Simulation summary

Q: What does ωB97M-V//r²SCAN+rVV10 give for Si(OEt)4 adsorbed on Si(111), with one Cl on each top Si atom (coverage 0.87 per nm², intact) (remark: not checked against measurements)?
A: The electronic adsorption energy ΔE_ads, exothermic negative is -0.71 eV.

Task: estimate the r²SCAN+rVV10 result for the ligand transfer F* + Al(C2H5)3 → C2H5* + AlF(C2H5)2, which hands C2H5 to a top Mg atom (originally bonded to 5 F) on MgF2(110) (1.58 nm² cell) (remark: not checked against measurements).
Answer: adsorption energy E_ads prior to reaction, with negative values for exothermic adsorption -1.91 eV, E_rxn, isolated reactants to isolated products 1.67 eV, energy of the adsorbed products relative to the separated reactants, before desorption -1.15 eV, desorption energy of the volatile product 2.83 eV and reaction energy with the surface in its lowest-energy configuration found, separated reactants to separated products 1.37 eV

Task: estimate the r²SCAN result for fluorine diffusion along the coincidence-site-lattice interface between iridium (111) and titanium-terminated TiN(111) (surface cell ratio 16:13, misorientation 13.9°, ε1 = 0.8% and ε2 = 0.8% in TiN) (remark: this method missed its lab check; an idealized interface; metastable, as the host can rebuild around the defect).
Answer: vacancy-mediated migration barrier of substitutional F on Ir sites along [-101], as an F–vacancy pair 2.79 eV and vacancy-mediated migration barrier of substitutional F on Ir sites along [1-21], as an F–vacancy pair 2.79 eV

Task: estimate the rev-vdW-DF2 result for HCHO(a) → HCO(a) + H(a) on the Mo(110) surface with a preadsorbed chlorine density of 8.9 atoms/nm² (1.12 nm² of surface per periodic cell) (remark: not checked against measurements; the layer rearranges into a higher form than its reference, and a lower one may exist).
Answer: reaction energy with each species adsorbed separately -0.16 eV

Q: What does harmonic transition-state theory on rev-vdW-DF2 give for Ti(CH3)Cl* → Ti(CH3)* + Cl* on the Al-terminated Al3Ti(110) surface with 5.7 Al(CH3)/nm² preadsorbed (1.4 nm² of surface per periodic cell) (remark: this method missed its lab check on clean surfaces' barriers; an adsorbed state may be short-lived; the layer has a lower arrangement that the search missed; the barrier may be too high, as the path starts above the reactants' lowest state; the layer rearranges into a higher form than its reference, and a lower one may exist; the search may have missed a lower arrangement of the layer)?
A: The log₁₀(k_−1/s⁻¹), reverse step, per site with θ = 1 for each reacting adsorbate, T = 300 °C is 6.1.

Q: What does rev-vdW-DF2 give for chlorine atom adsorbed on Al/Rh-terminated RhAl (110) with a prior Cl coverage of 5.9 per nm² (1.01 nm² of surface per periodic cell)?
A: The net atoms-in-molecules (AIM) charge of the adsorbate is -0.62 e, the adsorbate-induced work function change is 0.02 eV and the harmonic ν_max of the adsorbate is 232 1/cm.

Task: estimate the ωB97M-V//r²SCAN+rVV10 result for the reaction H2Se(g) → SeH* + H* (dissociative adsorption; SeH goes to the Ga atom and H to the As atom) at two bonded surface atoms (bare Ga and bare As) on clean GaAs(110) surface (cell cross-section 1.35 nm² parallel to the surface) (remark: r2SCAN+rVV10 missed its lab check on barriers).
Answer: E_a from the adsorbed state 0.95 eV, apparent activation energy (TS relative to the separated reactants) 0.22 eV and activation energy for the back reaction 1.33 eV

Task: estimate the r²SCAN result for a Zn atom (bonded to 4 O; 3.84 Å from the defect) at an O vacancy holding one H (charge -1; as H on metal; the missing O was bonded to 2 Ga and 1 Zn; nearest metals Ga at 1.6 Å, Zn at 2.0 Å, Ga at 2.9 Å, Zn at 3.0 Å and Zn at 3.3 Å) in amorphous GaZnO_x (Ga/Zn = 1/5) (remark: not checked against measurements; a learned potential made the glass; metals trap two of the electrons, and in HSE06 such forms are almost never as stable as charge +1; without the cell's charged background, about 0.2 eV higher per unit of positive charge; with the core hole its sign may differ).
Answer: Zn 1s XPS binding energy shift (initial-state approximation) referenced to the mean of all Zn sites in the defect-free film 0.13 eV and initial-state contribution to the Zn 1s binding energy shift, referenced to the same atom with no defect present -0.10 eV

Task: estimate the optB88-vdW//rev-vdW-DF2 result for the reaction CHCHC* → CHC* + CH* on Ir(100) (remark: the same calculation in rev-vdW-DF2 missed its lab check).
Answer: forward barrier E_a,fwd, referenced to the adsorbed reactant 1.04 eV

Q: What does HSE06 + transition-state theory with a kT/h prefactor give for an O vacancy near the interface of amorphous SiO2 on amorphous InGaZnO4 (0.8 Å into the amorphous InGaZnO4 from interface 1, total charge +2, reaction: among the atoms of H in the O vacancy + H on a nearby anion, a step that breaks Zn-O, Zn-O, O-H and Si-H and forms Ga-O, Zn-O, Zn-O, O-H and Si-H) (remark: one path at one site in one model; a more direct path may be much lower; may include a change elsewhere in the stack; only one step of a longer route, starting from an intermediate; the reactants have a lower arrangement; not checked against measurements)?
A: The log10(k_f/s⁻¹) with zero-point energy correction at 125 °C is 1.5 and the log10(k_f/s⁻¹) with zero-point energy correction at 400 °C is 6.4.

Task: estimate the B3LYP-D4/C-PCM result for H3O⁺-assisted hydrolysis of ZrF3–OZr(OH)3 (a cluster mimicking ZrO2) at the Zr–O bond in water (hydrolysis in 1 M etchant with 3 extra explicit solvent waters) (remark: this method missed its lab check; the metal has fewer neighbors than in many solids, so may react far more easily than its film; the metal may hold too few waters; ωB97M-V's barriers on metals are below measured ones; forms with a further bridge, which can be much lower, were left out).
Answer: ΔG at 25 °C from the lower to the upper of the two points defining the ωB97M-V barrier 54.2 kJ mol⁻¹

Q: What does r²SCAN+rVV10//rev-vdW-DF2 give for the reaction Hf(NH2)CpCl* → Hf(NH2)Cl* + (Cp)* on Hf/N-terminated HfN(100) (remark: this method puts whole depositions too far uphill)?
A: The reaction energy with each species adsorbed separately is 0.34 eV.

Q: What does r²SCAN on HSE06 geometries give for osmium on the titanium site (Os_Ti) in tetragonal SrTiO3 (charge -1, spin 1/2, about C4h symmetry, nucleus: Ti with 6 O at 1.85 to 2.02 Å, 3.87 Å from the atom with the most spin, mean of 2 alike) (remark: not checked against measurements; some of the distortion may be the host's own)?
A: The ⁴⁷Ti quadrupolar coupling constant is -11.4 MHz.

Task: estimate the PBE0-D3(BJ) on r²SCAN+rVV10 geometries result for one H2 molecule in a-Y2O3 (remark: not checked against measurements; a learned potential made the glass; for the intact gas, which may also react with the glass; in some cells counted from a lower form of the glass).
Answer: median lowest-site insertion energy E_ins (5 cells, free-gas reference, negative = bound) -0.02 eV

Task: estimate the r²SCAN+rVV10 result for the band of the O-H stretch of weakly hydrogen-bonded OH bonded to Al and Hf (one mode per cell) at the reacting site after the step O-H* + AlEt3 → O-AlEt2* + C2H6 on hydroxylated m-HfO2(-111) with 2.3 terminal and 2.3 bridging OH groups per nm² (cell covering 1.3 square nanometres) (remark: the product may have lower forms).
Answer: avg. bond length (stretching bonds) 0.967 Å, interatomic force constant along the bond axis, from the Cartesian Hessian 46.7 eV/Å² and H···C hydrogen bond distance 2.56 Å

Q: What does HSE06 give for platinum on the silicon site (Pt_Si) in 3C-SiC (μ_tot(q = +1) = 1 μB, μ_tot(q = 0) = 2 μB) (remark: the spin is unsure; such values missed their lab check)?
A: The reorganisation energy λ for q = +1, starting at the q = 0 equilibrium geometry is 0.29 eV, the Huang–Rhys factor S for relaxation in charge state +1 from the geometry of charge state 0 is 4.4, the effective phonon energy at charge +1, +1/0 configuration coordinate is 55 meV, the reorganisation energy λ for q = 0, starting at the q = +1 equilibrium geometry is 0.31 eV, the Huang–Rhys factor S for relaxation in charge state 0 from the geometry of charge state +1 is 4.5 and the effective phonon energy at charge 0, +1/0 configuration coordinate is 58 meV.

Q: What does rev-vdW-DF2 + harmonic transition-state theory give for F ingress at the Al-terminated (100) face of NiAl (1.5 F atoms/nm², from the lowest-energy site within 2.15 Å below the surface to the lowest-energy site at a depth of 2.15–4.3 Å) (remark: not checked against measurements)?
A: The log₁₀ k (T = 200 °C, k in s⁻¹) is 1.7, the log₁₀ k (T = 300 °C, k in s⁻¹) is 3.6 and the log₁₀ k (T = 400 °C, k in s⁻¹) is 4.9.

Q: What does r²SCAN+rVV10 give for the etch step *OH + *OH → *O + H2O(g) (H2O forming from OH and a neighbouring OH; once the site has reacted with 2 HBr) on pristine monoclinic WO3(001) (simulation cell with a 1.08 nm² cross-section parallel to the surface) (remark: the initial surface may have a lower form)?
A: The zero-point correction to the activation barrier is -0.08 eV and the ΔE_ZPE for the reaction to the separated products is -0.08 eV.

Q: What does r²SCAN ΔSCF on r²SCAN+rVV10 geometries give for an N atom (bonded to 2 C and Zr, and to Cu of the surface; one of 2 alike) of intact adsorbed Zr(NMe2)4 on clean Cu(111) (θ = 0.67 nm⁻²) (remark: not checked against measurements)?
A: The N 1s XPS chemical shift vs. N bonded to 2 C and Zr in gas-phase Zr[N(CH3)2]4 (adsorbate-free surface work function added) is 0.21 eV, the initial-state part of the N 1s shift (relative to N bonded to 2 C and Zr in gaseous Zr(NMe2)4, after adding the adsorbate-free surface's work function) is 2.38 eV and the final-state (screening) part of the N 1s shift (relative to N bonded to 2 C and Zr in gaseous Zr(NMe2)4, after adding the adsorbate-free surface's work function) is -2.17 eV.

Task: estimate the rev-vdW-DF2 result for N ingress at the Si-terminated (021) face of ZrSi2 (axes c < a < b, the most weakly bound atom of an adsorbed layer of 9.8 N atoms/nm² (6 per cell), with the others left on the surface, from its most stable site up to 2.58 Å deep to that 2.58 to 5.16 Å deep) (remark: not checked against measurements; the layer reconstructs the surface, and other reconstructions may be lower; metastable, as a structure with one of the layer's atoms under the surface lies lower).
Answer: zero-point-exclusive overall barrier height 2.21 eV, zero-point energy (ZPE) contribution to the activation barrier -0.02 eV and kinetic prefactor (300 °C) 7.7e+12 s⁻¹

Task: estimate the rev-vdW-DF2 with HSE06 band edges result for cadmium on the zinc site (Cd_Zn) in inverse spinel Zn2SnO4 (P4_122, no. 91) (substitutional on Wyckoff site 4c, surrounded by 4 oxygen atoms at a mean 1.99 Å, atoms taken from and returned to the pure elements) (remark: not checked against measurements).
Answer: formation energy with the Fermi level at midgap 0.95 eV and favoured charge state with the Fermi energy at the middle of the band gap 0.00 e

Task: estimate the LAK on r²SCAN geometries result for an O atom (bonded to 3 In and 1 Ga; 2.29 Å from the defect) at an O vacancy with one H 2.8 Å away (charge -1; as H on metal; the missing O was bonded to 2 In and 2 Ga; the metals nearest to the vacant site are In at 1.8 Å, Ga at 1.9 Å, In at 2.2 Å, Ga at 2.5 Å and Ga at 3.6 Å) in amorphous In-Ga oxide (In:Ga = 2:1) (remark: such values missed their lab check; a learned potential made the glass; metals trap two of the electrons, and in HSE06 such forms are almost never as stable as charge +1; includes a lasting rearrangement of the glass; the sign means little, as η is near 1).
Answer: ¹⁷O quadrupolar coupling constant C_Q 3.74 MHz

Q: What does r²SCAN give for the calcium-vacancy pair (Ca_Ga–V_N) in wurtzite GaN (charge state 0) (remark: the vacancy's electrons may be shared out unevenly)?
A: The average Bader charge of 2 Ga atoms 2.4 Å from the defect center (lower-valued of 2 types at that distance) is 1.15 e, the net Bader charge of one gallium atom located 2.4 Å from the center of the defect, for the higher-valued of 2 kinds of site there is 1.20 e, the N Bader charge averaged over 3 atoms located 2.7 Å from the center of the defect is -1.67 e, the Bader partial charge q on one nitrogen atom lying 2.9 Å from the defect center is -1.60 e, the N Bader charge averaged over 4 atoms located 3.3 Å from the center of the defect is -1.60 e and the Ga Bader charge averaged over 2 atoms located 3.4 Å from the center of the defect is 1.61 e.

Task: estimate the HSE06 result for the oxygen-oxygen pair (O_F–O_F) in cubic CaF2 (most stable configuration of each charge state) (remark: an unsure charge correction; not checked against measurements).
Answer: V_rel (q = +2, E_F = VBM) 16.1 Å3 and ΔV_rel (q = +2, E_F = E_C) 40.4 Å3